Formula	Symmetry	Method	Remark	net magnetization [μB/atom]
W2MoVO8	Cmmm	PBEsol	doubtful	0.03